Calculated properties

crystal  symmetry  case  method  result  experiment
alpha-oxygen (O)  -  started as C2/c  rVV10  theoretical density 1.574 g cm⁻³; cell angle beta (conventional cell) 113.2 degrees; min. NN distance for O 1.228 angstrom  density 1538 kg/m³ (α)
oP10-FeB$_4$  -  -  LDA  electronic DOS in a window of about ±0.2 eV centered on the Fermi energy 0.380 states/eV per atom  -
TaW2S6  Cm  +1.6% uniaxial strain along [010]  r²SCAN+D3(BJ)  maximum first-shell Ta–neighbour separation r$_{max}$ 2.463 angstrom; mean lateral strain ε$_{lat}$ -0.286 %  -
CsAu  Pm$\bar{3}$m, #221  -  GGA-PBEsol  theoretical E$_g$^dir 1.316 eV  -